* rutile SnO2 [P42/mnm], Sb on Sn's site next to a vacancy of Sn, charge -2, spin 1/2, about C1 symmetry, nucleus: Sn with 6 O at 2.06 to 2.07 Å, 3.56 Å from the atom with the most spin: HSE (remark: not fully relaxed; the isotropic part lacks core polarization) tin-119 hyperfine tensor eigenvalue with the smallest absolute value 21.5 MHz, ¹¹⁹Sn hyperfine A-tensor eigenvalue with the second-largest absolute value 23.5 MHz, tin-119 hyperfine tensor eigenvalue with the largest absolute value 24.7 MHz